{"compound": "Hg3GeS2F6", "space_group": "#164", "method": "r2SCAN+rVV10", "electrons per atom (filled shells, S 3p)": 4.6, "band centre from the valence band top (filled shells, S 3p) [eV]": -1.64, "electrons per atom (filled shells, F 2p)": 5.7, "band centre from the valence band top (filled shells, F 2p) [eV]": -1.83}
{"compound": "SrInSnH", "space_group": "#156", "method": "r2SCAN+rVV10", "mean Bader charge (Sr) [e]": 1.44, "mean Bader charge (In) [e]": 0.05, "mean Bader charge (Sn) [e]": -0.92, "mean Bader charge (H) [e]": -0.58}